| compound | symmetry | method | average QTAIM charge of Ag [e] | average QTAIM charge of Ta [e] | average QTAIM charge of S [e] |
|---|---|---|---|---|---|
| Ag7TaS6 | Cm, monoclinic | r2SCAN | 0.39 | 2.03 | -0.80 |